Simulation summary

At the DFT-HSE06 level, Ho2Be2SiO7 in P-421m (temperature: 300) shows a κL along the highest-κL direction (BTE, HSE06, 300 K) of 8.44 W/m-K, a mean lattice contribution to the thermal conductivity at 300 K with all elements monoisotopic (Boltzmann equation, HSE06) of 7.12 W/m-K, a Γ_4ph/Γ_total of heat-carrying modes (300 K, BTE, HSE06) of 7.7 %, a phonon mean-free-path at a normalised accumulated thermal conductivity of 0.5 at 300 K (Peierls–Boltzmann equation, HSE06) of 97.2 nm, a lattice contribution to the a-axis thermal conductivity at 300 K (HSE06 + BTE) of 6.44 W/m-K and a lattice thermal conductivity along the b axis at 300 K from the Boltzmann transport equation with HSE06 of 6.44 W/m-K.
According to DFT-r2SCAN, Rh4Zn3Sb in I4/mmm has a volume of 14.1 Å³ per atom.
According to DFT-HSE06, Li₂PbGeO₄ in I-42m has a computed VBM–CBM gap of 3.95 eV.
According to DFT-r2SCAN, Bi₂ZnO₄ in C2/m has an ε∞ (r2SCAN) of 5.45.
According to DFT-r2SCAN, the (201) surface of PtAu in P4/mmm has a workfunction of 5.36 eV.
At the r²SCANh level, MgCdZn₂S₄ in Pc shows a magnetic moment of 0.00 μ_B/atom.
At the r²SCAN with the coupling to phonons level, La₃HgO₂ in Immm shows an electronic heat capacity coefficient γel (r2SCAN functional) of 12.31 mJ/(mol K²).
At the DFT-r2SCAN level, CaV₄S₈ in Cm (remark: the magnetic order is undecided) shows a largest atomic magnetic moment of 1.57 μ_B, a spontaneous magnetization of 0.26 T and an E(lowest non-FM order) − E(FM) of 0.0 meV per magnetic atom.
According to DFT-r2SCAN, α-gallium oxide has a κ_lat along the a axis at 300 K from the phonon Boltzmann equation in r2SCAN of 14.16 W/m-K, a phonon thermal conductivity along b at 300 K from r²SCAN Boltzmann transport calculations of 14.16 W/m-K, a lattice thermal conductivity along [001] at 300 K obtained by solving the BTE with r2SCAN force constants of 16.93 W/m-K, a Λ at κ_cum/κL = 0.5 (r2SCAN phonon BTE, 300 K) of 60.2 nm, a κL (avg., isotopically pure, 300 K, r2SCAN-BTE) of 15.21 W/m-K and a four-phonon scattering rate of heat-carrying phonons normalized to their total rate at 300 K (Boltzmann equation, r2SCAN functional) of 5.0 %. As measured, Ga2O3 (β, C2/m) has a thermal conductivity of 0.2 W/(cm K) and a thermal conductivity of 21 W/(m K).
At the Boltzmann equation in the hybrid HSE06 level, LiTa₃O₈ in C2/c shows a relative coherence contribution to the lattice thermal conductivity at 300 K (BTE, HSE06) of 19.56 %, an anisotropy factor κ_lat(max)/κ_lat(min) at T = 300 K from the BTE with the HSE06 hybrid functional of 1.36, a HSE06-BTE phonon thermal conductivity at 300 K, minimised over all directions of 2.52 W/m-K, a phonon ⟨Γ/ω⟩ at 300 K (HSE06, BTE) of 4.15 % and a directionally averaged HSE06 κL at 300 K of 2.82 W/m-K.
According to r²SCANh, Hg₂BeTe₃ in Cc has a computed Eg^dir of 1.20 eV, a computed band gap with SOC of 0.95 eV, a theoretical density of 7.27 g/cm^3 and an energy relative to the most stable decomposition products of 22 meV atom⁻¹.
According to DFT-r2SCAN, CoAl₃O₆ in R3 has a magnetic moment of 0.00 μ_B/atom.
At the r²SCAN+U level, a (111)-oriented GaNbI₈ surface in Cmcm shows an E_vac − E_VBM of 6.42 eV.
According to DFT-HSE06, K2Al2Sb2O7 in P-3m1 has a formation enthalpy of -2.20 eV per atom.
According to DD-r²SCANH with spin-orbit coupling, Mg₄Te₃Se in Pmm2 has a computed VBM–CBM gap of 3.50 eV.
According to Boltzmann equation in r²SCAN+U, MgMo₂O₄ in Fd-3m (temperature: 300) (remark: without scattering by spins) has an average lattice thermal conductivity at 300 K (r2SCAN+U) of 17.62 W/m-K, a κ_lat along the lowest-conductivity axis (T = 300 K, BTE, r²SCAN+U) of 16.93 W/m-K and a κ_lat anisotropy ratio (max/min) at 300 K from BTE calculations using r2SCAN with a Hubbard U correction of 1.12.